r2SCAN+D3(BJ) run on Pt4S3Se5 (#156), ε_biax = +3% in the (0001) plane (remark: without LO-TO splitting) finished: maximum zone-center phonon frequency (no LO-TO splitting) = 306 1/cm
r2SCAN run on YAlO3 (R-3c) (remark: without LO-TO splitting) finished: maximum zone-center phonon frequency (no LO-TO splitting) = 783 1/cm
r2SCAN run on MgPbSn2Te4 (#10) (remark: without LO-TO splitting) finished: maximum zone-center phonon frequency (no LO-TO splitting) = 162 1/cm
MEAM (force field) run on Pt7Ni (#225), ε_biax = +1% in the (001) plane (remark: without LO-TO splitting) finished: maximum zone-center phonon frequency (no LO-TO splitting) = 203 1/cm
r2SCAN run on Zn4S3Te (Amm2) (remark: without LO-TO splitting) finished: maximum zone-center phonon frequency (no LO-TO splitting) = 308 1/cm
r2SCAN run on Bi2O2Te (#139), ε_biax = +1.6% in the (001) plane (remark: without LO-TO splitting) finished: maximum zone-center phonon frequency (no LO-TO splitting) = 371 1/cm
r2SCAN run on NaLiO (#216) (remark: without LO-TO splitting) finished: maximum zone-center phonon frequency (no LO-TO splitting) = 378 1/cm
PBEsol run on WNi4 (I4/mmm) (remark: without LO-TO splitting) finished: maximum zone-center phonon frequency (no LO-TO splitting) = 275 1/cm
PET-OMat-S (machine-learned potential) run on TaAu (#129) (remark: without LO-TO splitting) finished: maximum zone-center phonon frequency (no LO-TO splitting) = 141 1/cm
HSE06 run on TeSe3O (#1), (010) in-plane biaxial strain of +2%, no out-of-plane cell relaxation (remark: without LO-TO splitting) finished: maximum zone-center phonon frequency (no LO-TO splitting) = 763 1/cm
PBEsol run on Mg3CdHg2Se6 (C2/m) (remark: without LO-TO splitting) finished: maximum zone-center phonon frequency (no LO-TO splitting) = 283 1/cm
PET-MAD-S 1.6 (machine-learned potential) run on Sr2NaLaIr (#123) (remark: without LO-TO splitting) finished: maximum zone-center phonon frequency (no LO-TO splitting) = 152 1/cm
r2SCAN run on L12 Fe3Ga, (001) in-plane biaxial strain of +2%, no out-of-plane cell relaxation (remark: without LO-TO splitting) finished: maximum zone-center phonon frequency (no LO-TO splitting) = 289 1/cm
r2SCAN run on AgTlSe2 (#166), ε_biax = +1.2% in the (11-20) plane (remark: without LO-TO splitting) finished: maximum zone-center phonon frequency (no LO-TO splitting) = 117 1/cm
PBEsol run on AuGeP (#160) (remark: without LO-TO splitting) finished: maximum zone-center phonon frequency (no LO-TO splitting) = 239 1/cm
HSE03 run on Ti4RuCu (#123) (remark: without LO-TO splitting) finished: maximum zone-center phonon frequency (no LO-TO splitting) = 340 1/cm
HSEsol run on MgCu4Sn-type MgYNi4 (remark: without LO-TO splitting) finished: maximum zone-center phonon frequency (no LO-TO splitting) = 317 1/cm
PBEsol run on Co3PtN (Pm-3m) (remark: without LO-TO splitting) finished: maximum zone-center phonon frequency (no LO-TO splitting) = 572 1/cm
PET-OMat-S (machine-learned potential) run on cubic ZnO2, ε_biax = +2% in the (001) plane (remark: without LO-TO splitting) finished: maximum zone-center phonon frequency (no LO-TO splitting) = 838 1/cm
GFN1-xTB (tight binding) run on 1T-TiS2, shear strain of +1.12% between the [11-20] and [1-100] directions (remark: without LO-TO splitting) finished: maximum zone-center phonon frequency (no LO-TO splitting) = 312 1/cm
r2SCAN+rVV10 run on GaBr2I (C2/m) (remark: without LO-TO splitting) finished: maximum zone-center phonon frequency (no LO-TO splitting) = 167 1/cm
PBEsol run on Ru3Cu2Al5 (P2/m) (remark: without LO-TO splitting) finished: maximum zone-center phonon frequency (no LO-TO splitting) = 413 1/cm
HSE06 run on Ta3W2Ru (#123) (remark: without LO-TO splitting) finished: maximum zone-center phonon frequency (no LO-TO splitting) = 229 1/cm
SevenNet-l3i5 (machine-learned potential) run on K6O2Se (#162) (remark: without LO-TO splitting) finished: maximum zone-center phonon frequency (no LO-TO splitting) = 291 1/cm